Simulation summary

PBEsol on HSE06 geometries predicts that an O vacancy (charge 0; 3.3 Å into the amorphous Al2O3 from the interface; nearest its centre are Al at 1.6 Å, Al at 1.7 Å and Al at 1.7 Å) in a stack of Al2O3/cation-terminated In0.5Ga0.5As(001) (remark: atoms' shifts narrowly missed their lab check; one small model of the interface; the alloy is an ordered stand-in) has an initial-state O 1s binding-energy shift caused by the defect (mean over 2 atoms 2.8 Å from the defect's centre, the 2nd highest in value of 3 sorts there) of 0.03 eV, an initial-state O 1s BE shift due to the defect for the atom with the highest of 3 distinct values 2.8 Å from its center of 0.59 eV, an initial-state Al 2p XPS shift produced by the defect at a single atomic site 2.8 Å from its center of -0.06 eV, an initial-state O 1s XPS shift produced by the defect at a single atomic site 2.9 Å from its center of 0.11 eV, an initial-state O 1s XPS shift produced by the defect at a single atomic site 3.0 Å from its center of -0.09 eV and an initial-state O 1s XPS shift produced by the defect at a single atomic site 3.1 Å from its center of -0.04 eV.

a collision-limit estimate on ωB97M(2)//PBE0-D3(BJ) with Lindemann falloff predicts that the gas-phase reaction RuO4 → RuO3 + O (remark: not checked against measurements; the products need a change of spin) has a log10 of the upper-bound rate coefficient in s⁻¹ (300 °C, 100 Pa N2 buffer gas) of -20.3.

r²SCAN with HSE06 band edges predicts that a Cl interstitial defect in anatase TiO2 (chemical potentials referenced to the elemental phases) (remark: a lower state may be missing; not checked against measurements) has a midgap formation energy of 3.55 eV and a preferred defect charge q with the electron chemical potential at mid-gap of 1 e.

ωB97X-D3(BJ) gives gaseous Mo(NCMe)⁻ (sextet, anion of: (acetonitrile)molybdenum) (remark: a ground state's spin is unsure) an E_ZPE of 1.239 eV, a lowest harmonic wavenumber ν̃_min of 111 cm^-1 and a highest harmonic vibrational frequency of 3105 cm^-1.

r²SCAN with HSE06 band edges gives a Na interstitial defect in GaP (gallium phosphide) (chemical potentials referenced to the elemental phases) (remark: a lower state may be missing; not checked against measurements) a midgap formation energy of 1.29 eV and a preferred defect charge q with the electron chemical potential at mid-gap of 1 e.

LAK on r²SCAN geometries predicts that a Ga atom (with a share of the trapped electrons; neighbours O at 1.83, 1.85 and 1.90 Å; nearest metal In at 2.64 Å; 2.47 Å from the defect) at an O vacancy holding one H (charge -1; as H on metal; the missing O was bonded to 2 In and 2 Zn; nearest metals Zn at 2.0 Å, In at 2.3 Å, In at 2.4 Å, Ga at 2.5 Å and Zn at 2.6 Å) in amorphous mixed oxide of indium, gallium and zinc in the atomic proportions 3:1:1 (remark: such values missed their lab check; a learned potential made the glass; it may ionize in a larger cell; metals trap two of the electrons, and in HSE06 such forms are almost never as stable as charge +1) has a ⁷¹Ga quadrupole coupling C_Q (eQV_zz/h) of 17.0 MHz and an EFG tensor asymmetry of 0.64.

HISS gives Sr on Ga's site in wurtzite GaN (P63mc) (net spin 1 μB at charge 0 and 0 μB at charge -1) an offset ΔQ of the potential energy curve minima for charge states 0 and -1 of 2.35 amu^½ Å and a ΔR_max between charge states 0 and -1 of 0.13 angstrom.

HSE06-D3(BJ)//r²SCAN+rVV10 gives Si3H8 adsorbed on dried amorphous SiO2, with strained, exposed Si and 1.4 free OH per nm² (1.45 nm² cell) (remark: not checked against measurements; one patch of a glass that a learned potential made; the slab has a lower form) a molecular E_ads, negative for exothermic adsorption of -0.75 eV.

r²SCAN+rVV10 predicts that the reaction Si-H* + BCl3 → Si-BCl2* + HCl (ligand exchange on a hydrogen-ended surface) on Si0.5Ge0.5(100)-(2×1), with one H on each dimer atom (1.22 nm² cell) (remark: not checked against measurements; one random arrangement of the alloy) has a forward reaction barrier from the adsorbed state of 1.44 eV, a ΔE‡ measured from the infinitely separated reactants of 1.16 eV, a barrier for the back reaction of the adsorbed products of 0.78 eV and an overall energy barrier including desorption (largest rise from any state to a later one) of 1.44 eV.

optB88-vdW//rev-vdW-DF2 predicts that CuH* dissociation to Cu* and H* on the Al-terminated θ-CuAl2(001) surface (remark: the same calculation in rev-vdW-DF2 missed its lab check; the surface itself rearranges) has a reaction barrier measured from the adsorbed reactant of 0.34 eV.

HSE06 + Boltzmann transport with a constant mean free path gives hexagonal intermetallic LaMgAg (P-62m, No. 189) (r2SCAN-relaxed structure) (remark: the same calculation in r2SCAN missed its lab check) a Hall carrier density at 295 K from the absolute value of the average Hall coefficient of 2.21 ×10²² cm⁻³ and a Hall mobility at 295 K divided by the mean free path in nm of 1.75 cm2/V·s.

r²SCAN predicts that a defect pair of a H interstitial defect and Zn-site Na in ZnO (zinc oxide) (charge state 0) (remark: such values missed their lab check) has an O 1s XPS binding energy shift from the pristine host (initial-state approximation, one atom 0.6 Å away from the defect center) of 1.19 eV, an average initial-state O 1s core-level shift (CLS, binding-energy scale) from pristine bulk for 2 atoms in the shell 3.2 Å from the defect center, lower in value of the shell's 2 environments of -0.83 eV, an initial-state O 1s core-level shift (CLS, binding-energy scale) from pristine bulk for one atom in the shell 3.2 Å from the defect center, higher in value of the shell's 2 site classes of -0.76 eV, a mean initial-state O 1s binding energy shift of 2 atoms at 3.3 Å from the defect centre, relative to the pristine crystal of 0.13 eV and a mean initial-state O 1s binding energy shift of 2 atoms at 3.4 Å from the defect centre, relative to the pristine crystal of 0.18 eV.

r²SCAN+rVV10 predicts that polar orthorhombic (Pca21) Hf0.5Zr0.5O2 with Ca on 3.12% of the cation sites and compensating vacancies on 1.56% of the O sites ((111) film at -3% biaxial strain, one quasi-random Zr16Hf15CaO63 cell) has a crystallographic density of 8.258 g/cm³ and an effective polar phonon frequency of 312 cm^-1.

r²SCAN+rVV10 predicts that H2O adsorbed on a full inhibitor layer of 2,2,6,6-tetramethyl-3,5-heptanedione (enol) (bound by Hthd → C11H19O2* + ½ H2; 1.3 per nm²) on clean W(110) (surface cell area 1.48 nm²) has a shortest adsorbate–surface O–W distance (O of the adsorbate, W of the surface) of 2.36 angstrom and a net QTAIM (Bader) charge of the adsorbed species of -0.03 e.

binary-encounter-Bethe (BEB) theory on Hartree-Fock orbitals with an ωB97M-V threshold predicts that gaseous VF5 (name: vanadium pentafluoride) (remark: not checked against measurements; its ionization threshold is unsure; Hartree-Fock's electronic state may differ from DFT's) has a total electron-impact ionization cross section at 15 eV of 0.00414 Å², a total electron-impact ionization cross section at 20 eV of 0.477 Å², a total electron-impact ionization cross section at 30 eV of 2.63 Å², a total electron-impact ionization cross section at 50 eV of 5.28 Å², a total electron-impact ionization cross section at 70 eV of 6.55 Å² and a total electron-impact ionization cross section at 100 eV of 7.31 Å².

transition-state theory on HSE06-D3(BJ)//r²SCAN+rVV10 with a ωB97M-V cluster correction predicts that the reaction SiH3Cl(g) → SiH2Cl* + H* (dissociative adsorption) at the two atoms of one dimer (bare Si and bare Si) on 2×1-reconstructed Si(001) with all other surface sites terminated by Cl (cell area 2.36 nm²) (remark: r2SCAN+rVV10 missed its lab check on barriers) has a log_10 k(800 °C) for barrier crossing by the adsorbed reactant (k in s⁻¹) of 11.3 and a log_10 k(1000 °C) for barrier crossing by the adsorbed reactant (k in s⁻¹) of 11.5.